First-principles data

crystal & symmetry & case & functional & remark & result \\
\hline
KNaS & Pnma & N on S's site & r2SCAN with HSE06 band edges & - & E(+2/+1) - E$_{VBM}$ 0.89 eV; E$_{CBM}$ - E(+2/+1) 2.73 eV; E(+1/0) - E$_{VBM}$ 1.16 eV; E$_{CBM}$ - E(+1/0) 2.46 eV; E(0/-1) - E$_{VBM}$ 2.86 eV; E$_{CBM}$ - E(0/-1) 0.76 eV \\
monoclinic HfO$_{2}$ & - & S$_\text{O}$-Al$_\text{Hf}$ associate & r²SCAN & a level of Al_Hf–S_O may be missing & E$_{b}$ for (Al$_\text{Hf}$-S$_\text{O}$) (q = +3) formed from Al$_\text{Hf}$ (q = -1) + S$_\text{O}$ (q = +4) (positive = bound) 3.91 eV; E$_{b}$ for (Al$_\text{Hf}$-S$_\text{O}$) (q = -1) formed from Al$_\text{Hf}$ (q = -1) + S$_\text{O}$ (q = 0) (positive = bound) 1.36 eV \\
Li$_{2}$MgBr$_{4}$ (lithium magnesium bromide) & #65 & V$_\text{Mg}$ defect & r2SCAN with HSE06 band edges & - & luminescence band width at room temperature for capture of an electron by the defect with charge -1 0.71 eV \\
Ba$_{2}$NH & #166 & Na$_\text{Ba}$ defect & HSE & further charges may be stable & E(+2/-1) - E$_{VBM}$ 1.13 eV; E$_{CBM}$ - E(+2/-1) 0.85 eV \\
NbAs & I41md & dilute Fe solute & r²SCAN & it replaces Nb; with a chemical potential of -1.35 eV for the replaced atom & enthalpy of solution from the pure element 1.28 eV \\
2H-WS$_{2}$ & - & Y$_\text{W}$ defect & r2SCAN+rVV10 with HSE06 band edges & further charges may be stable & E(0/-1) - E$_{VBM}$ 0.13 eV; E$_{CBM}$ - E(0/-1) 1.45 eV \\
BaCd2P2 & P-3m1 & Ba and Cd on each other's sites, charge: 0 & r2SCAN+rVV10 & - & formation energy of a close antisite pair 3.40 eV \\
Cu2HgSnTe2Se2 & C2 & Dy on Hg's site, in the growth that favours it most & r2SCAN+rVV10 with HSE06 band edges & - & charge-state +1 formation energy (E$_{F}$ at the VB maximum) 1.42 eV; charge-state 0 formation energy (E$_{F}$ at the VB maximum) 1.78 eV; charge-state -1 formation energy (E$_{F}$ at the VB maximum) 2.86 eV \\